GeH4 + Al(CH3)2Cl → GeH3Cl + AlH(CH3)2 (gas-phase ligand exchange) was studied in PW6B95-D3(BJ)//ωB97X-D3(BJ) (remark: not checked against measurements; the saddle lies below the separated products), where its enthalpy of activation at 298 K (singlet pathway, from separated reactants) equals 91.3 kJ/mol.
Within hybrid DFT (HSE06), C on O's site with added H near the interface of amorphous SiO2 on amorphous InGaZnO4 (2.5 Å into the amorphous InGaZnO4 from interface 2) (remark: one site in one model; includes a wider rearrangement of the stack; an unsure charge correction; the passivant doesn't stay bonded at the defect; not checked against measurements) is found to have a ΔE of the passivation reaction with H2 molecules as reference, E_F = midgap of a-InGaZnO4 (ΔE < 0 exothermic) of -2.09 eV.
the loss of one H atom from adsorbed SiH(CH3)3 to the Ru(0001) surface, leaving Si(CH3)3* and H*, at an oxygen precoverage of 9.8 atoms per nm² (1.02 nm² of surface per periodic cell) was studied in RPBE//rev-vdW-DF2 (remark: the clean surface's value is doubtful; it binds differently on the clean surface), where its TS energy shift, covered minus clean surface, gas-referenced equals -0.07 eV.
Within ωB97M-V//ωB97X-D3(BJ), the gas-phase oxidative addition RuCl2(CO)2 + CH4 → RuH(CH3)Cl2(CO)2 (remark: this method missed its lab check on transition metals' reaction enthalpies; a species has a lower, rearranged form) is found to have a heat of reaction ΔH at 298 K of 78.3 kJ/mol, a molar Gibbs energy change on reaction at 100 °C and a pressure of 1 bar of 128.7 kJ/mol, a molar Gibbs energy change on reaction at 200 °C and a pressure of 1 bar of 142.1 kJ/mol, a molar Gibbs energy change on reaction at 300 °C and a pressure of 1 bar of 155.3 kJ/mol and a molar Gibbs energy change on reaction at 400 °C and a pressure of 1 bar of 168.1 kJ/mol.
Rh in place of one Cu atom 2.5 Å below the Cu(110) surface was studied in rev-vdW-DF2 (remark: this method missed its lab check on pure metals), where its E_f(Rh_Cu) with respect to solid Rh and Cu equals 0.15 eV and its ΔE_seg (this site minus the equivalent site at 3.7 Å depth) equals 0.20 eV.
The reaction O-H* + ZrBr4 → O-ZrBr3* + HBr (first ligand exchange) on α-cristobalite SiO2(101) with a single-silanol density of 4.9 nm⁻² (calculated in a cell of 1.63 square nanometers) was studied in r2SCAN+rVV10 (remark: not checked against measurements), where its adsorption energy prior to reaction (negative values indicate binding) equals -1.10 eV, its reaction energy from separated reactants to separated products equals -0.43 eV, its reaction energy at the best site found, after byproduct desorption and relative to the separated reactants equals -0.58 eV, its energy of reaction with all products still adsorbed, relative to the isolated reactants equals -0.71 eV and its energy of desorption of the volatile reaction product equals 0.28 eV.
A P-on-Si substitution (P_Si) in sinoite (Si2N2O) (spin magnetic moments of 1 and 0 μB in charge states 0 and -1, respectively) was studied in hybrid DFT (HSE06) (remark: one charge is never the lowest (negative U); it has rearranged away from the named sites), where its generalised configuration coordinate offset ΔQ between the 0 and -1 charge states equals 7.02 amu^½ Å and its largest atom displacement on changing charge state, 0/-1 equals 1.04 Å.
N_O defect near the interface between amorphous HfO2 and the amorphous InGaZn4O7 beneath it (mixed Ga/In/Zn coordination (1/1/2), 1.9 Å inside a-InGaZn4O7 from interface 2) was studied in hybrid DFT (HSE06) (remark: one site in one model; a metastable level; the glass itself may hold the carrier; a nearby site is lower; a lower state of another sort isn't counted; includes a wider rearrangement of the stack; not converged with the cell's size; this method missed its lab check), where its thermodynamic charge-state transition energy (+4/+3) measured from the valence band top of amorphous HfO2 equals 1.86 eV and its (+4/+3) charge transition level below the CBM of amorphous HfO2 equals 3.69 eV.
Within PBE0-D3(BJ)/SMD//B3LYP-D4 with 12 explicit outer waters, the aqueous equilibrium [Sb(C2H4NO2)(OH)2(H2O)] + C2H5NO2 ⇌ [Sb(C2H4NO2)2(OH)(H2O)] + H2O (ligand, in any protonation state: glycinate) (remark: not checked against measurements, and ωB97M-V/SMD's mean absolute error on binding constants is 2.5 log units; a species may have a lower form) is found to have a log K at 25 °C of 1.8.
Within r2SCAN on HSE06 geometries, a F–F defect pair (F_O–F_O) in α-Al2O3 [R-3c] (charge -1, spin 1/2, about C1 symmetry, nucleus: F with 3 Al at 1.83 to 2.11 Å and 1 F at 2.06 Å, part of the defect, 3.01 Å from the atom with the most spin) (remark: this charge is never the stable one; in a test radical the isotropic part was over 25% off the all-electron value) is found to have an isotropic ¹⁹F hyperfine coupling constant of -1.49 MHz and a ¹⁹F dipolar hyperfine coupling T (A∥ = A_iso + 2T) of 0.92 MHz.
Au on Si's site next to interstitial vanadium (V, which isn't a vacancy) in diamond cubic Si [Fd-3m] (charge +1, spin 1/2, about C2v symmetry, nucleus: Au with 4 Si at 2.40 to 2.46 Å and 1 V at 2.75 Å, part of the defect, 2.75 Å from the atom with the most spin) was studied in hybrid DFT (HSE06) (remark: transition-metal guests' couplings missed their lab check; the ground state is unsure; may be spin-contaminated; rough, as it's sensitive to the k-mesh; the orbital term is left out, and may be large), where its principal component of the ¹⁹⁷Au HFC tensor with the smallest absolute value equals 26.5 MHz, its middle-magnitude ¹⁹⁷Au hyperfine A-tensor eigenvalue equals 50.7 MHz, its ¹⁹⁷Au principal hyperfine coupling constant of largest magnitude equals 73.2 MHz and its ¹⁹⁷Au isotropic hyperfine constant, core-polarization contribution equals 4.30 MHz.
V_O in a-In-Ga-Zn-O (In:Ga:Zn = 4:1:1) (structure 5, 174 atoms per cell) was studied in HISS + transition-state theory with r2SCAN prefactors (remark: a learned potential made the glass; not checked against measurements; a lower path may be missing), where its Arrhenius activation energy of the defect diffusivity (q = +2, 100–400 °C) equals 1.37 eV and its lg(D_0 / cm² s⁻¹), charge state +2, Arrhenius fit over 100–400 °C equals -2.4.
An O atom (bonded to 2 Ga and 1 Zn; 2.66 Å from the defect) at an O vacancy holding one H (charge +1; as H on metal; the missing O was bonded to 1 In, 1 Ga and 1 Zn; nearest metals Ga at 1.9 Å, In at 2.1 Å, Zn at 2.2 Å, Ga at 3.5 Å and Zn at 3.6 Å) in non-crystalline In–Ga–Zn oxide with [In]:[Ga]:[Zn] = 1:4:1 was studied in DFT (r2SCAN) (remark: not checked against measurements; a learned potential made the glass; without the cell's charged background, about 0.2 eV higher per unit of positive charge; with the core hole its sign may differ), where its initial-state oxygen 1s core-electron binding energy minus its mean value in the film without defects equals 0.21 eV and its initial-state O 1s core-level binding energy shift relative to the same atom in the defect-free structure equals 0.24 eV.
Within ωB97M-V//r2SCAN+rVV10, the reaction H2O(g) + Cl* → OH* + HCl(g) (exchange with a surface group; the molecule's H atom bonds to the surface group's Cl atom, and the rest of the molecule stays on the surface) at a surface Al atom on otherwise clean AlN(10-10) (a neighbouring N bears H, 1.23 nm² cell) (remark: not checked against measurements; a barrierless path may exist; the saddle may be that of another motion) is found to have a surface reaction barrier from the adsorbed reactant, E_act of 0.14 eV, an energy of the transition state above the separated reactants of 0.29 eV, a barrier for the back reaction of the adsorbed products of 0.37 eV and an overall activation energy, largest rise from any state to a later one, with desorption included of 0.77 eV.
Ge,Sn-codoped polar orthorhombic ZrO2 (Pca2₁) with 6.25% Ge and 6.25% Sn on the cation sites (zero external stress, random alloy modelled by one Zr28Ge2Sn2O64 SQS) was studied in r2SCAN+rVV10 (remark: not checked against measurements; uncertain, as one strain is very soft), where its B_H equals 164 GPa and its Hill average of the shear modulus, μ_H equals 81 GPa.
Within r2SCAN+rVV10, Na adatom on freestanding pristine 1H-WSe2 monolayer, biaxially stretched by 6% (adsorption geometry, 81-atom sheet under periodic boundary conditions) (remark: the spin state depends on the k-mesh) is found to have an E_HOMO − E_vac (atom side) of -4.04 eV and a LUMO energy referenced to vacuum at the atom-bearing face of -3.94 eV.
A surface O atom (bonded to H, and to Si of the adsorbate; accepting an H bond from O; 0.4 Å above the adsorbate-free surface's top heavy atom) beside reacted Si2H6 (split into H3OSi (with OH from the slab, on Ge) and H4Si (with no bond to the surface)) on Ge(100)-(2×1), with one OH and one H on each dimer, and every OH on the same side of the row (coverage 0.78 per nm²) was studied in HSE06 ΔSCF on r2SCAN+rVV10 geometries (remark: its lab check passed, but had no case like this; other products may be lower), where its O 1s BE (vs. E_vac of the adsorbate-free surface, one-point calibration to experiment) equals 537.32 eV.
MgO(111) pre-hydroxylated to 13.1 bridging OH per nm², with 2.2 HCl per nm² subsequently adsorbed (simulation cell with a 0.92 nm² cross-section parallel to the surface) was studied in r2SCAN+rVV10, where its back-bond scission count per cell equals 0.
Within r2SCAN on HSE06 geometries, a Ta–Zr defect pair (Ta_Hf–Zr_Hf) in ferroelectric orthorhombic HfO2 (charge -1, spin 1, about C1 symmetry, nucleus: O with 2 Hf at 2.11 to 2.15 Å, 1 Ta at 2.18 Å and 1 Zr at 2.24 Å, 2.18 Å from the atom with the most spin) (remark: the electron may be partly the host's own) is found to have an e²qQ/h for ¹⁷O of -1.75 MHz and a site spin magnetisation (Voronoi-cell integration) of 0.079 electrons.
A Ga atom (bonded to 4 O; 2.49 Å from the defect) at an O vacancy (charge +2; the missing O was bonded to 2 Ga and 2 Zn; nearest metals Zn at 2.1 Å, Ga at 2.2 Å, Ga at 2.5 Å, Zn at 2.6 Å and Zn at 3.1 Å) in amorphous gallium-zinc oxide (1:2 Ga:Zn) was studied in DFT (r2SCAN) (remark: such values missed their lab check; a learned potential made the glass; includes a lasting rearrangement of the glass), where its gallium-71 quadrupolar coupling C_Q equals 35.6 MHz and its electric field gradient asymmetry parameter equals 0.09.
Within rev-vdW-DF2, the reaction CHCNH* → CHCN* + H* on Co/Si-terminated CoSi2(110) (remark: not checked against measurements) is found to have an energy of reaction with all species adsorbed separately of -0.01 eV.
Within r2SCAN+rVV10, a short-circuited VN(001)/PbZr0.5Ti0.5O3(001)/VN(001) heterostructure with PbZr0.5Ti0.5O3 in the tetragonal P4mm phase (17 cation planes thick, ending in PbO, ordered alloy, rock-salt VN strained to fit the film, abrupt single-domain model, planes counted from the interface that the polarization points away from) (remark: not checked against measurements) is found to have a polar cation–anion off-centring along the film normal in cation layer 7 of 0.51 Å, a polar cation–anion off-centring along the film normal in cation layer 8 of 0.38 Å, a polar cation–anion off-centring along the film normal in cation layer 9 of 0.51 Å, a polar cation–anion off-centring along the film normal in cation layer 10 of 0.38 Å, a polar cation–anion off-centring along the film normal in cation layer 11 of 0.51 Å and a polar cation–anion off-centring along the film normal in cation layer 12 of 0.38 Å.
Within BEEF-vdW on rev-vdW-DF2 geometries, an ordered monolayer of the phosphonic acid C12H27O3P (R-PO(OH)2 → RPO3H* + ½ H2, R = dodecyl) on bare β-Mo2N(001) (3.69 molecules per nm², 2 per cell) (remark: not checked against measurements; r2SCAN+rVV10's magnetism here may be an artefact) is found to have a WF of the uncoated surface of 4.06 eV.
An O atom (neighbours Ga at 1.87 Å (which has 4 O), In at 2.03 Å (5 O), In at 2.19 Å (5 O); 2.39 Å from the defect) at an O vacancy (charge +2; the missing O was bonded to 1 In and 2 Zn; nearest metals Zn at 2.2 Å, In at 2.4 Å, Zn at 3.0 Å, Ga at 3.1 Å and Ga at 3.2 Å) in InGaZnO4 in a low-density amorphous state at 5.24 g/cm³ (1 eV smearing, energy calibration from the experimental ZnO peak position) was studied in LAK with a full core hole on r2SCAN geometries (remark: not checked against measurements; a learned potential made the glass), where its O K-edge absorption intensity at the top of peak 1 of 4 (as a cross section) equals 0.33 Mb, its O K-edge absorption cross section at the 2nd of 4 peaks equals 0.72 Mb, its absolute height of the 3rd of 4 oxygen K-edge absorption peaks equals 0.65 Mb and its cross section at the 4th of 4 maxima in the O K-edge XANES equals 0.80 Mb.
Within r2SCAN+rVV10, (Ta, N) co-substituted perovskite BaZrO3 (1 Ta on Zr sites and 1 N on O sites per 8 formula units) (lowest-energy configuration found, zero stress, space group P4, pseudocubic axes with a ≤ b ≤ c) (remark: not checked against measurements; its symmetry isn't settled; includes local shifts around the defects) is found to have a polar displacement parallel to a averaged over zirconium sites of 0.000 Å, an average Zr polar off-centering along b of 0.000 Å, a mean polar off-centring of zirconium along the c axis of 0.014 Å and an ionic polarization calculated from formal charges of 4.0 μC/cm2.
Within RPBE on r2SCAN+rVV10 geometries, a short-circuited Ru(0001)/ZrO2(111)/Ru(0001) capacitor with a polar Pca2_1 film (6 cation planes thick, hcp Ru strained to fit the film, abrupt single-domain model, polarization counted from cubic fluorite, with 1/2 O removed and 1/2 N added for each outermost cation at its top interface, polarized away from the top interface) (remark: not checked against measurements; includes any change in the interface's reconstruction) is found to have an energy change from the stoichiometric interface (relative to O2 and N2 at 0 K, uncorrected) of 2.28 eV per O replaced.
Within hybrid DFT (HSE06), a regular O atom near the interface of SiO2 on 4H-SiC(1-100) (2.0 Å into the amorphous SiO2 from interface 1, total charge +1, reaction: among the atoms of H in a bond of the channel, a step that breaks C-H and forms O-H) (remark: one path at one site in one model; a more direct path may be much lower; not checked against measurements) is found to have an activation barrier in the forward direction of 1.69 eV.
Within DFT (r2SCAN), an In atom (neighbours O at 2.07, 2.13, 2.20 and 2.21 Å; H at 1.83 Å; nearest metal Ga at 2.94 Å; 1.83 Å from the defect) at interstitial H (charge -1; as H on metal; nearest metals In at 1.8 Å, In at 2.0 Å, Zn at 2.4 Å, Zn at 2.7 Å and In at 3.2 Å) in non-crystalline In–Ga–Zn oxide with [In]:[Ga]:[Zn] = 2:1:2 (remark: such values missed their lab check, which had only other elements; a learned potential made the glass; usually not the lowest form at this charge) is found to have a ¹¹⁵In quadrupolar coupling constant C_Q of -210 MHz and an electric field gradient asymmetry parameter of 0.56.
Within transition-state theory on HSE06-D3(BJ)//r2SCAN+rVV10, the etch step CH3F(g) → CH3 (on 1 As) + F (on 1 Ga) (CH3F breaking its C-F bond) on unpassivated GaAs(110) surface (computational cell spanning 1.35 nm² in the surface plane) (remark: not checked against measurements) is found to have a base-10 logarithm of the reaction rate in s⁻¹ per unoccupied site, starting from the gaseous reactant at 1 Torr and 25 °C of -5.7, a base-10 logarithm of the reaction rate in s⁻¹ per unoccupied site, starting from the gaseous reactant at 1 Torr and 250 °C of -2.5, a base-10 logarithm of the reaction rate in s⁻¹ per unoccupied site, starting from the gaseous reactant at 1 Torr and 600 °C of -0.5, a log10 k (k in s⁻¹, reaction from the adsorbed state, 25 °C) of -2.1, a log10 k (k in s⁻¹, reaction from the adsorbed state, 250 °C) of 3.5 and a log10 k (k in s⁻¹, reaction from the adsorbed state, 600 °C) of 6.5.
F on O's site next to a vacancy of Si in ZrSiO4 [I41/amd] (charge 0, spin 1/2, about Cs symmetry, nucleus: O with 1 O at 1.31 Å and 2 Zr at 2.17 to 2.84 Å, with the most spin, mean of 2 alike) was studied in r2SCAN on HSE06 geometries, where its e²qQ/h for ¹⁷O equals -13.8 MHz and its site spin magnetisation (Voronoi-cell integration) equals 0.495 electrons.
Within optB88-vdW//rev-vdW-DF2, HCHO* → CH2* + O* on the Al-terminated Ni2Al3(10-11) surface (remark: not checked against measurements) is found to have an energy of reaction with all species adsorbed separately of -1.75 eV.
the gas-phase reaction In(CF3)3 → In(CF3)2 + CF3 was studied in a collision-limit estimate on CCSD(T)//PBE0-D3(BJ) (remark: not checked against measurements), where its upper bound on log10(k∞/s⁻¹) at 200 °C equals -7.0, its upper bound on log10(k∞/s⁻¹) at 300 °C equals -2.3 and its upper bound on log10(k∞/s⁻¹) at 400 °C equals 0.9.